{"compound": "rearranged form of amorphous HfO2 with F, then modified (added HF: 5.0 per nm²)", "system": "recoil ejection of H from the surface, T = 0 K, cell area A = 1.19 nm², outward recoil ⊥ surface, H bound to 1 surface F, height −2.36 Å relative to the topmost atom", "method": "r2SCAN+rVV10 on r2SCAN geometries", "remark": "not checked against measurements; a learned potential made the glass", "ΔE for removal of neutral H to infinity (all atoms frozen) [eV]": 6.22}
{"compound": "non-crystalline SiO₂ with Si-CH₃ groups at 4.1 per nm²", "system": "recoil ejection of Si(CH3) from the surface, Si(CH₃) launched as a whole along the outward normal, its Si having 3 bonds to surface O and lying 2.25 Å below the outermost atom, 1.45 nm² surface cell, T = 0 K", "method": "r2SCAN", "remark": "not checked against measurements; a learned potential made the glass", "neutral Si(CH₃) removal energy at frozen geometry [eV]": 15.37}
{"compound": "Si(110) with an on-top H monolayer (one per top Si) in which F replaces H at an areal density of 9.6 nm⁻²", "system": "recoil ejection of F from the surface, T = 0 K, cell area A = 1.25 nm², outward recoil ⊥ surface, F bound to 1 surface Si, height −0.05 Å relative to the topmost atom", "method": "r2SCAN+rVV10 on r2SCAN geometries", "remark": "the same calculation in r2SCAN missed its lab check on differences between elements' cohesive energies", "ΔE for removal of neutral F to infinity (all atoms frozen) [eV]": 5.69}
{"compound": "initially clean Al(111) with 10.9 F atoms added per nm²", "system": "recoil ejection of F from the surface, 0.83 nm² slab at 0 K, outermost F launched along the outward normal, 1 bond to substrate Al", "method": "r2SCAN", "remark": "this method missed its lab check on differences between elements' cohesive energies", "ΔE for removal of neutral F to infinity (all atoms frozen) [eV]": 7.04}
{"compound": "amorphous InGaZnO₄ after 7.7 per nm² O-to-2 F replacements on the bare surface", "system": "recoil ejection of In from the surface, In pushed directly away from the surface along its normal, 2 In-O and 4 In-F bonds holding it, 1.78 Å beneath the uppermost atom, 1.16 nm² cell at 0 K", "method": "HSE06 on r2SCAN geometries", "remark": "not checked against measurements; a learned potential made the glass", "ΔE for removal of neutral In to infinity (all atoms frozen) [eV]": 14.31}
{"compound": "fluorinated bixbyite Y2O3(111), with 9.3 F per nm²", "system": "recoil ejection of O from the surface, primary knock-on atom O, 0.35 Å deeper than the outermost atom, 3 O–Y bonds to the slab, directed along the normal toward vacuum, 1.94 nm² cell, 0 K", "method": "r2SCAN", "remark": "not checked against measurements", "ΔE for removal of neutral O to infinity (all atoms frozen) [eV]": 9.91}
{"compound": "uncovered AlN(10-10) substrate", "system": "recoil ejection of Al from the surface, 50° off-normal (outward) kick at a random open azimuth on the Al atom 0.21 Å under the highest atom, 3-fold Al-N bonded to the surface, 0.93 nm² surface cell at 0 K", "method": "RPBE on r2SCAN geometries", "remark": "not checked against measurements", "ΔE for removal of neutral Al to infinity (all atoms frozen) [eV]": 10.60}
{"compound": "Ge(100)-(2×1):SH,H (one SH and one H per dimer, same-side SH ordering along the row)", "system": "recoil ejection of H from the surface, 1.28 nm² slab at 0 K, outermost H launched along the outward normal, 1 bond to substrate S", "method": "PBEsol on r2SCAN geometries", "remark": "the same calculation in r2SCAN missed its lab check on differences between elements' cohesive energies", "ΔE for removal of neutral H to infinity (all atoms frozen) [eV]": 3.73}
{"compound": "bare cubic TaN(100)", "system": "recoil ejection of N from the surface, kick 25° from the outward normal at a random open azimuth to the outermost N, which has 5 N-Ta bonds to the surface, 0.77 nm² cell at 0 K", "method": "r2SCAN+rVV10 on r2SCAN geometries", "remark": "not checked against measurements; r2SCAN probably overstates the slab's magnetism", "ΔE for removal of neutral N to infinity (all atoms frozen) [eV]": 7.56}
{"compound": "uncovered InP(110) substrate", "system": "recoil ejection of P from the surface, 25° off-normal (outward) kick at a random open azimuth on the P atom 0.01 Å under the highest atom, 3-fold P-In bonded to the surface, 1.47 nm² surface cell at 0 K", "method": "r2SCAN+rVV10 on r2SCAN geometries", "remark": "not checked against measurements", "ΔE for removal of neutral P to infinity (all atoms frozen) [eV]": 5.57}
{"compound": "uncovered VN(100) substrate", "system": "recoil ejection of N from the surface, primary knock-on atom N, 0.09 Å deeper than the outermost atom, 5 N–V bonds to the slab, directed along the normal toward vacuum, 0.67 nm² cell, 0 K", "method": "r2SCAN+rVV10 on r2SCAN geometries", "remark": "not checked against measurements; r2SCAN probably overstates the slab's magnetism", "ΔE for removal of neutral N to infinity (all atoms frozen) [eV]": 7.32}
{"compound": "β-phase Si₃N₄(0001) carrying 6.0 NH₂ and 6.0 NH per nm², subsequently modified by 0.7 added HF per nm²", "system": "recoil ejection of SiF(NH2) from the surface, SiF(NH₂) launched as a whole along the outward normal, its Si having 2 bonds to surface N and lying 1.57 Å below the outermost atom, 1.50 nm² surface cell, T = 0 K", "method": "RPBE on r2SCAN geometries", "remark": "not checked against measurements", "neutral SiF(NH₂) removal energy at frozen geometry [eV]": 7.43}
{"compound": "initially bare MgO(100), with O replaced by 2 Cl at 0.7 per nm²", "system": "recoil ejection of MgCl from the surface, outward-normal kick to the whole MgCl group incl. shared ligands, 4 Mg-O and 3 Cl-Mg bonds to the surface, Mg 2.45 Å below the highest atom, 1.41 nm² cell, 0 K", "method": "r2SCAN", "remark": "not checked against measurements", "neutral MgCl removal energy at frozen geometry [eV]": 10.63}
{"compound": "initially clean Ru(0001) with 1.3 Cl atoms added per nm²", "system": "recoil ejection of RuCl from the surface, kick along the outward normal to the group fragment of 1 Ru and 1 Cl as a whole with ligands that it shared with its neighbours, which has 9 Ru-Ru and 2 Cl-Ru bonds to the surface and whose Ru lies 1.95 Å below the highest atom, 0.76 nm² cell at 0 K", "method": "r2SCAN", "remark": "this method missed its lab check on differences between elements' cohesive energies", "frozen-atom removal energy (to take neutral fragment of 1 Ru and 1 Cl far away with every atom frozen) [eV]": 8.63}
{"compound": "fluorinated Al₂O₃(1-102) (α phase) with 8.2 terminal and 8.2 bridging F atoms/nm²", "system": "recoil ejection of O from the surface, primary knock-on atom O, 2.41 Å deeper than the outermost atom, 4 O–Al bonds to the slab, directed along the normal toward vacuum, 1.22 nm² cell, 0 K", "method": "r2SCAN", "remark": "not checked against measurements", "ΔE for removal of neutral O to infinity (all atoms frozen) [eV]": 10.47}
{"compound": "initially clean W(110) with 10.6 O atoms added per nm²", "system": "recoil ejection of O from the surface, outermost surface O, 3-fold coordinated to W, kicked straight out along the normal, lateral cell area 0.85 nm², 0 K", "method": "PBEsol on r2SCAN geometries", "remark": "the same calculation in r2SCAN missed its lab check on differences between elements' cohesive energies", "ΔE for removal of neutral O to infinity (all atoms frozen) [eV]": 7.66}